Simulation summary

HO–Si–Si(O)–Br dimers at +1% strain was studied in GGA-PBE, where its ionization energy equals 4.98 eV.